First-principles data

At the DFT-r2SCAN level, La<sub>2</sub>Pt<sub>4</sub>GaSn<sub>3</sub> intermetallic (P-4m2) shows a Re ε<sub>r</sub> at 633 nm wavelength of -2.1 and an ε<sub>2</sub> at 633 nm of 12.

At the DFT-r2SCAN level, ZrRu<sub>3</sub>B<sub>2</sub> (zirconium ruthenium boride) (P6/mmm) shows a Re ε<sub>r</sub> at 633 nm wavelength of 8.2 and an ε<sub>2</sub> at 633 nm of 16.

According to DFT-r2SCAN, SrAu<sub>2</sub>Sn<sub>2</sub> intermetallic (C2/m) has a Re ε<sub>r</sub> at 633 nm wavelength of -2.2 and an ε<sub>2</sub> at 633 nm of 15.

According to DFT-r2SCAN, NiCu<sub>4</sub>Au<sub>2</sub> intermetallic (I4/mmm) has a Re ε<sub>r</sub> at 633 nm wavelength of -8.5 and an ε<sub>2</sub> at 633 nm of 21.

According to DFT-r2SCAN, MoZn<sub>5</sub>Al<sub>8</sub> intermetallic (I-4m2) has a Re ε<sub>r</sub> at 633 nm wavelength of 3.9 and an ε<sub>2</sub> at 633 nm of 39.

According to DFT-r2SCAN, Gd2Co17 (R-3m) has a Re ε<sub>r</sub> at 633 nm wavelength of -1.8 and an ε<sub>2</sub> at 633 nm of 21.

According to DFT-r2SCAN, Ba<sub>2</sub>MgAgAu intermetallic (P4/nmm) has a Re ε<sub>r</sub> at 633 nm wavelength of -15 and an ε<sub>2</sub> at 633 nm of 10.

At the DFT-r2SCAN level, cobalt monogermanide (P6<sub>3</sub>/mmc) shows a Re ε<sub>r</sub> at 633 nm wavelength of -2.8 and an ε<sub>2</sub> at 633 nm of 10.

At the DFT-r2SCAN level, CrAgAu<sub>6</sub> intermetallic (P4/mmm) shows a Re ε<sub>r</sub> at 633 nm wavelength of -13 and an ε<sub>2</sub> at 633 nm of 10.

According to DFT-r2SCAN, Pd<sub>2</sub>Pt<sub>9</sub>Zn intermetallic (P4/mmm) has a Re ε<sub>r</sub> at 633 nm wavelength of -23 and an ε<sub>2</sub> at 633 nm of 24.

At the r2SCAN+rVV10 level, Fr3TlAs (Cmcm) shows a Re ε<sub>r</sub> at 633 nm wavelength of 3.4 and an ε<sub>2</sub> at 633 nm of 6.4.

At the DFT-r2SCAN level, Hf<sub>3</sub>Zr<sub>4</sub>TaN<sub>8</sub> (hafnium zirconium tantalum nitride) (R-3m) shows a Re ε<sub>r</sub> at 633 nm wavelength of -17 and an ε<sub>2</sub> at 633 nm of 2.7.